Formula & Space group & Case & Functional & Remark & ¹⁷⁷Hf HFC principal value Aii (lowest in magnitude) [MHz] & ¹⁷⁷Hf principal hyperfine coupling constant (middle by magnitude) [MHz] & Largest-magnitude principal value of the ¹⁷⁷Hf hyperfine tensor [MHz] \\
\hline
hafnium orthosilicate & #141 & hafnium-site germanium (Ge_Hf), charge -1, spin 1/2, about C2v symmetry, nucleus: Hf with 8 O at 2.10 to 2.26 Å, 6.59 Å from the atom with the most spin, mean of 4 alike & DFT-HSE06 & this charge is never the stable one; the isotropic part lacks core polarization & 2.81 & 2.85 & 3.42 \\
monoclinic hafnia & - & iron interstitial (Fe_i), charge +3, spin 3/2, about Ci symmetry, nucleus: Hf with 7 O at 2.03 to 2.23 Å, 3.01 Å from the atom with the most spin, mean of 2 alike & DFT-HSE06 & hardly checked against measurements for such a metal; the isotropic part lacks core polarization & 4.02 & 4.31 & 5.25 \\
ordered Hf0.5Zr0.5O2 & #7 & oxygen divacancy (V_O–V_O), polar orthorhombic phase, Hf and Zr in alternate (001) planes, charge -1, spin 1/2, on the O site with 2 Hf and 2 Zr at a mean 2.19 Å and the O site with 2 Hf and 2 Zr at a mean 2.19 Å, about C1 symmetry, nucleus: Hf with 6 O at 2.04 to 2.23 Å, 3.86 Å from the atom with the most spin & DFT-HSE06 & hardly checked against measurements for such a metal; this charge is never the stable one; the isotropic part lacks core polarization & 48.5 & 50.8 & 62.6 \\
α-quartz silicon dioxide & #154 & hafnium-vacancy pair (Hf_Si–V_O), charge +1, spin 1/2, about C1 symmetry, nucleus: Hf with 3 O at 1.88 Å, part of the defect, 3.02 Å from the atom with the most spin & DFT-HSE06 & this charge is never the stable one; the isotropic part lacks core polarization & 355 & 356 & 433 \\